{"compound": "Ga2SnTe", "space_group": "I-42d, no. 122", "system": "-1.5% uniaxial strain along [100]", "method": "PET-OMat-S (machine-learned potential)", "strain energy [meV per atom]": 0.677, "uniaxial normal stress (compression negative) [GPa]": -0.470}
{"compound": "UFeS3", "space_group": "Cmcm, no. 63", "system": "+2.4% uniaxial strain along [001]", "method": "SevenNet-l3i5 (machine-learned potential)", "strain energy [meV per atom]": 3.079, "uniaxial normal stress (compression negative) [GPa]": 2.400}
{"compound": "YPd2Al", "space_group": "P63/mmc, no. 194", "system": "+1% biaxial strain in the (0001) plane", "method": "PET-OMAD-S (machine-learned potential)", "strain energy [meV per atom]": 2.186, "average in-plane stress (tensile positive) [GPa]": 1.837}
{"compound": "chalcopyrite CuAlS2", "system": "+0.5% biaxial strain in the (001) plane", "method": "PET-MAD-S 1.6 (machine-learned potential)", "strain energy [meV per atom]": 0.248, "average in-plane stress (tensile positive) [GPa]": 0.442}
{"compound": "Sc2VAsO8", "space_group": "I-4", "system": "+1% uniaxial strain along [001]", "method": "PBEsol", "strain energy [meV per atom]": 0.491, "uniaxial normal stress (compression negative) [GPa]": 1.812}
{"compound": "HfSnO4", "space_group": "Pmn21, no. 31", "system": "+2% uniaxial strain along [001]", "method": "PBEsol", "strain energy [meV per atom]": 1.854, "uniaxial normal stress (compression negative) [GPa]": 2.478}
{"compound": "BeHg4Te5", "space_group": "I-4, no. 82", "system": "+2.4% biaxial strain in the (001) plane, other dimensions held", "method": "optPBE-vdW", "strain energy [meV per atom]": 8.798, "average in-plane stress (tensile positive) [GPa]": 1.647}
{"compound": "Sr3LaRuZnO8", "space_group": "Amm2, no. 38", "system": "-0.8% biaxial strain in the (100) plane", "method": "MACE-MPA-0+D3(BJ) (machine-learned potential)", "strain energy [meV per atom]": 1.117, "average in-plane stress (tensile positive) [GPa]": -1.631}
{"compound": "TiNi5Cu2", "space_group": "I4/mmm, no. 139", "system": "+1.6% biaxial strain in the (001) plane", "method": "PBEsol", "strain energy [meV per atom]": 2.462, "average in-plane stress (tensile positive) [GPa]": 2.429}
{"compound": "AgCr4MnSe8", "space_group": "F-43m, no. 216", "system": "-2.4% biaxial strain in the (001) plane", "method": "PET-OMat-S (machine-learned potential)", "strain energy [meV per atom]": 5.979, "average in-plane stress (tensile positive) [GPa]": -1.736}
{"compound": "Ti4O5", "space_group": "I4/m, no. 87", "system": "+3% uniaxial strain along [001], other dimensions held", "method": "PET-OMAD-S (machine-learned potential)", "strain energy [meV per atom]": 12.12, "uniaxial normal stress (compression negative) [GPa]": 12.47}
{"compound": "Co2PdFe4", "space_group": "I4mm", "system": "+1.6% biaxial strain in the (110) plane, other dimensions held", "method": "EAM (force field)", "strain energy [meV per atom]": 7.566, "average in-plane stress (tensile positive) [GPa]": 6.108}
{"compound": "monoclinic BaBiO3", "space_group": "C2/m", "system": "+3.6% shear strain between [010] and [100]", "method": "PET-OMAD-S (machine-learned potential)", "strain energy [meV per atom]": 2.491, "shearing stress [GPa]": 1.069}
{"compound": "Cd4OS3", "space_group": "Pmn21, no. 31", "system": "+3% uniaxial strain along [100]", "method": "SevenNet-l3i5 (machine-learned potential)", "strain energy [meV per atom]": 2.942, "uniaxial normal stress (compression negative) [GPa]": 1.342}
{"compound": "Mg2ZrTiO6", "space_group": "R3", "system": "+3% biaxial strain in the (11-20) plane", "method": "rigid-ion Morse (force field)", "strain energy [meV per atom]": 19.82, "average in-plane stress (tensile positive) [GPa]": 9.205}
{"compound": "gamma-InSe", "space_group": "R3m", "system": "+2.4% biaxial strain in the (10-10) plane", "method": "MACE-MPA-0+D3(BJ) (machine-learned potential)", "strain energy [meV per atom]": 5.163, "average in-plane stress (tensile positive) [GPa]": 1.084}
{"compound": "NaBiTi2O6", "space_group": "R3, no. 146", "system": "+2.4% biaxial strain in the (0001) plane", "method": "PBEsol+U", "strain energy [meV per atom]": 13.28, "average in-plane stress (tensile positive) [GPa]": 7.497}
{"compound": "Nb5W4Co", "space_group": "P4/mmm", "system": "-3% biaxial strain in the (100) plane", "method": "SevenNet-0 (machine-learned potential)", "remark": "not the ground state", "strain energy [meV per atom]": 16.69, "average in-plane stress (tensile positive) [GPa]": -4.991}
{"compound": "Rb2MoOCl5", "space_group": "I4mm", "system": "-1% biaxial strain in the (110) plane", "method": "SevenNet-l3i5 (machine-learned potential)", "strain energy [meV per atom]": 0.313, "average in-plane stress (tensile positive) [GPa]": -0.175}
{"compound": "RuWMoO8", "space_group": "Cm, no. 8", "system": "+1.5% biaxial strain in the (100) plane", "method": "MACE-MPA-0 (machine-learned potential)", "strain energy [meV per atom]": 7.004, "average in-plane stress (tensile positive) [GPa]": 5.142}
{"compound": "CaRhO6Br", "space_group": "P312, no. 149", "system": "+1.2% biaxial strain in the (0001) plane", "method": "BLYP", "strain energy [meV per atom]": 2.467, "average in-plane stress (tensile positive) [GPa]": 2.664}
{"compound": "PbO2", "space_group": "Pnma, no. 62", "system": "+3% uniaxial strain along [010], other dimensions held", "method": "PBEsol", "strain energy [meV per atom]": 6.000, "uniaxial normal stress (compression negative) [GPa]": 5.035}
{"compound": "Ti4W5", "space_group": "P-3m1, no. 164", "system": "+2% biaxial strain in the (10-10) plane", "method": "EAM (force field)", "strain energy [meV per atom]": 15.62, "average in-plane stress (tensile positive) [GPa]": 7.362}
{"compound": "BaHfSb2O8", "space_group": "C2/m, no. 12", "system": "+0.75% biaxial strain in the (001) plane", "method": "MACE-MPA-0+D3(BJ) (machine-learned potential)", "strain energy [meV per atom]": 0.586, "average in-plane stress (tensile positive) [GPa]": 0.710}